Computed values

Compound	System	Functional	Remark	Result
0.25 ML O(fcc)/Ir(111)-(2×2)	Si atom (bonded to 3 H and N) of intact adsorbed SiH3(NEt2), at a coverage of 0.98/nm²	RPBE ΔSCF on r2SCAN+rVV10 geometries	its lab check passed, but had no case like this; at best metastable, as a reacted form is lower	Si 2p3/2 core-level binding energy relative to E_F (calibrated against one experimental peak) 100.76 eV
bare (0001) β-Si₃N₄	surface Si atom (bonded to 3 N and H; 0.4 Å below the adsorbate-free surface's top heavy atom) beside intact adsorbed Sn(NMe2)4, at a coverage of 0.67/nm²	PBEsol ΔSCF on r2SCAN+rVV10 geometries	its lab check passed, but had no case like this; the surface is metastable, as it has a lower form	Si 2p3/2 binding energy (referenced to the vacuum level of the adsorbate-free surface, calibrated to one measured line) 106.55 eV; E_B(Si 2p3/2) − E_B(substrate Si 2p3/2) -0.18 eV
bare (001) surface of C54-TiSi₂	surface Si atom (bonded to 2 Si and 4 Ti, and to Si of the adsorbate; 0.1 Å below the adsorbate-free surface's top heavy atom; one of 2 alike) beside reacted SiCl2 (split into Si (on Si and Ti) and 2 × Cl (on Ti)), at a coverage of 0.64/nm²	r2SCAN ΔSCF on r2SCAN+rVV10 geometries	its lab check passed, but had no case like this; the thin slab distorts; the surface is metastable, as it has a lower form; other products may be lower	Si 2p3/2 core-level binding energy relative to E_F (calibrated against one experimental peak) 99.06 eV; E_B(Si 2p3/2) − E_B(substrate Si 2p3/2) 0.08 eV; ΔBE_initial(Si 2p3/2) vs. substrate peak 0.13 eV; final-state component of the Si 2p3/2 CLS (referenced to the substrate line) -0.05 eV
amorphous SiO₂ bearing 4.1 OH groups per square nanometer	Si atom (in C2H7O3Si; bonded to 3 O, and to O of the surface) of the adsorbed product of the step O-Si(OMe)3* + H2O → O-Si(OH)(OMe)2* + MeOH (earlier: Si(OMe)4 binds at O-H and loses OMe as MeOH), at a coverage of 0.69/nm²	r2SCAN ΔSCF on r2SCAN+rVV10 geometries	its lab check passed, but had no case like this; one small patch, and a learned potential made the glass; the surface is metastable, as it has a lower form; the product may have lower forms	Si 2p3/2 binding energy (referenced to the vacuum level of the adsorbate-free surface, calibrated to one measured line) 108.19 eV; E_B(Si 2p3/2) − E_B(substrate Si 2p3/2) -0.67 eV; ΔBE_initial(Si 2p3/2) vs. substrate peak -0.97 eV; final-state component of the Si 2p3/2 CLS (referenced to the substrate line) 0.30 eV
Ru(0001), with a full layer of H in fcc hollows	Si atom (bonded to 2 H and 2 N, and to 3 Ru of the surface) of intact adsorbed SiH2(NEt2)2, coverage 0.63 per nm²	RPBE ΔSCF on r2SCAN+rVV10 geometries	its lab check passed, but had no case like this; at best metastable, as a reacted form is lower	Si 2p3/2 core-level binding energy relative to E_F (calibrated against one experimental peak) 100.61 eV
ZrO₂(1̄11) (monoclinic, hydroxylated, bridging OH at 4.5 nm⁻²)	Si atom (bonded to C and 2 Cl, and to 2 O of the surface) of intact adsorbed Si(nPr)Cl3, at a coverage of 0.75/nm²	r2SCAN ΔSCF on r2SCAN+rVV10 geometries	its lab check passed, but had no case like this; partly dissociated, with a bond stretched by over 18%; at best metastable, as a reacted form is lower; a bond of the surface opens	Si 2p3/2 binding energy (referenced to the vacuum level of the adsorbate-free surface, calibrated to one measured line) 107.04 eV
hydroxylated wurtzite-phase ZnO(101̄0) carrying 3.0 terminal and 3.0 bridging OH with 3.0 co-adsorbed H₂O per nm²	Si atom (in C3H9Si; bonded to 3 C, and to O of the surface) of reacted SiMe3Cl (split into C3H10OSi (with OH from the slab, with no bond to the surface) and Cl (on Zn)), at a coverage of 0.75/nm²	r2SCAN ΔSCF on r2SCAN+rVV10 geometries	its lab check passed, but had no case like this; other products may be lower	Si 2p3/2 binding energy (referenced to the vacuum level of the adsorbate-free surface, calibrated to one measured line) 105.70 eV
bare (010) β-Ga₂O₃	Si atom (bonded to 2 N and 2 C) of intact adsorbed SiMe2(NMe2)2, at a coverage of 0.73/nm²	HSE06 ΔSCF on r2SCAN+rVV10 geometries	its lab check passed, but had no case like this; the surface is metastable, as it has a lower form; at best metastable, as a reacted form is lower	Si 2p3/2 binding energy (referenced to the vacuum level of the adsorbate-free surface, calibrated to one measured line) 108.13 eV
Si(100)-(2×1), with one H on each dimer atom	surface Si atom (bonded to 3 Si, and to Ni of the adsorbate; 0.1 Å below the adsorbate-free surface's top heavy atom) beside the adsorbed product of the step Si-H* + Ni(acac)2 → Si-Ni(acac)* + Hacac, coverage 0.85 per nm²	r2SCAN ΔSCF on r2SCAN+rVV10 geometries	its lab check passed, but had no case like this; the product may have lower forms	Si 2p3/2 binding energy (referenced to the vacuum level of the adsorbate-free surface, calibrated to one measured line) 103.77 eV; E_B(Si 2p3/2) − E_B(substrate Si 2p3/2) -0.08 eV; ΔBE_initial(Si 2p3/2) vs. substrate peak -0.02 eV; final-state component of the Si 2p3/2 CLS (referenced to the substrate line) -0.06 eV
clean Pd(111)	Si atom (in Cl3Si; bonded to 3 Cl, and to 3 Pd of the surface) of reacted SiHCl3 (split into Cl3Si (on Pd) and H (on Pd)), at a coverage of 0.95/nm²	PBEsol ΔSCF on r2SCAN+rVV10 geometries	its lab check passed, but had no case like this; other products may be lower	Si 2p3/2 core-level binding energy relative to E_F (calibrated against one experimental peak) 101.05 eV
clean Al(111)	Si atom (in SiH3; bonded to 3 H, and to Al of the surface) of the adsorbed product of the step SiH4 → SiH3* + H*, at a coverage of 0.91/nm²	PBEsol ΔSCF on r2SCAN+rVV10 geometries	its lab check passed, but had no case like this; the product may have lower forms	Si 2p3/2 core-level binding energy relative to E_F (calibrated against one experimental peak) 99.33 eV
CoSi₂(111) without adsorbates, its outer trilayer consisting of one Co plane between two Si planes	surface Si atom (bonded to 2 Co, and to 2 O of the adsorbate; 1.1 Å above the adsorbate-free surface's top heavy atom) beside reacted RuO4 (split into O3Ru (on Co and Si) and O (on Co and Si)), at a coverage of 0.91/nm²	RPBE ΔSCF on r2SCAN+rVV10 geometries	its lab check passed, but had no case like this; other products may be lower	Si 2p3/2 core-level binding energy relative to E_F (calibrated against one experimental peak) 99.98 eV; E_B(Si 2p3/2) − E_B(substrate Si 2p3/2) 0.49 eV
bare Si₀.₅Ge₀.₅(100) in the p(2×2) buckled-dimer reconstruction	surface Si atom (bonded to Si and 2 Ge, and to F of the adsorbate; 0.4 Å below the adsorbate-free surface's top heavy atom) beside reacted SF6 (split into F3S (on Ge), F (on Ge) and 2 × F (on Si)), at a coverage of 0.82/nm²	r2SCAN ΔSCF on r2SCAN+rVV10 geometries	its lab check passed, but had no case like this; one random arrangement of the alloy; other products may be lower	Si 2p3/2 binding energy (referenced to the vacuum level of the adsorbate-free surface, calibrated to one measured line) 105.38 eV; E_B(Si 2p3/2) − E_B(substrate Si 2p3/2) 1.17 eV; ΔBE_initial(Si 2p3/2) vs. substrate peak 0.77 eV; final-state component of the Si 2p3/2 CLS (referenced to the substrate line) 0.40 eV
bare TiN(100)	Si atom (in I3Si; bonded to 3 I, and to Ti of the surface) of reacted SiI4 (split into I3Si (on Ti) and I (on Ti)), coverage 0.86 per nm²	PBEsol ΔSCF on r2SCAN+rVV10 geometries	its lab check passed, but had no case like this; other products may be lower	Si 2p3/2 core-level binding energy relative to E_F (calibrated against one experimental peak) 101.08 eV
bare 4H-SiC(112̄0)	surface Si atom (bonded to 3 C, and to C of the adsorbate; 0.1 Å below the adsorbate-free surface's top heavy atom; Si-C 1.82 to 1.92 Å, Si-adsorbate C 1.91 Å) beside intact adsorbed aniline, at a coverage of 0.93/nm²	r2SCAN ΔSCF on r2SCAN+rVV10 geometries	-	Si 2p3/2 binding energy (referenced to the vacuum level of the adsorbate-free surface, calibrated to one measured line) 105.32 eV; E_B(Si 2p3/2) − E_B(substrate Si 2p3/2) -0.22 eV; ΔBE_initial(Si 2p3/2) vs. substrate peak -0.36 eV; final-state component of the Si 2p3/2 CLS (referenced to the substrate line) 0.14 eV
amorphous Si2N2O with 1.7 NH2, 3.4 OH and 3.4 NH per nm²	surface Si atom (bonded to O and 2 N, and to O of the adsorbate; 1.9 Å below the adsorbate-free surface's top heavy atom) beside adsorbed atomic O, coverage 0.85 per nm²	PBEsol ΔSCF on r2SCAN+rVV10 geometries	its lab check passed, but had no case like this; one small patch, and a learned potential made the glass; the surface is metastable, as it has a lower form; a bond of the surface opens	Si 2p3/2 binding energy (referenced to the vacuum level of the adsorbate-free surface, calibrated to one measured line) 106.73 eV; E_B(Si 2p3/2) − E_B(substrate Si 2p3/2) 0.26 eV
bare (010) surface of NiSi (space group Pnma, b < a and b < c)	Si atom (in C3H9Si; bonded to 3 C, and to Si of the surface) of reacted SiMe3(NHSiMe3) (split into C3H9Si (on Si) and C3H10NSi (on Si)), at a coverage of 0.44/nm²	PBEsol ΔSCF on r2SCAN+rVV10 geometries	its lab check passed, but had no case like this; the thin slab distorts; the surface is metastable, as it has a lower form; other products may be lower	Si 2p3/2 core-level binding energy relative to E_F (calibrated against one experimental peak) 99.65 eV; E_B(Si 2p3/2) − E_B(substrate Si 2p3/2) -0.12 eV